Simulation summary

According to a mean-field microkinetic model on optB88-vdW//rev-vdW-DF2 (worse than guessing on published processes), an AB-type thermal ALD process for NbSi2 on Si-terminated NbSi2(10-12) (A = Nb(N(CH3)2)5, B = SiH4) (doses: 10 Pa for 2 s then 100 Pa for 10 s, with 5 s purges) (remark: this model missed its lab check; growth from the precursor alone may be false; the model has no sink for the precursor's carbon, so any that stays limits growth; saturation is unsure, as dense layers rebuild the surface; no growth of NbSi2, with solid SiC favoured; that may be false, as this functional puts deposition too far uphill) has a net Nb deposition per ALD cycle at 200 °C of 0.00 atoms/nm² and a net Si deposition per ALD cycle at 200 °C of 0.00 atoms/nm².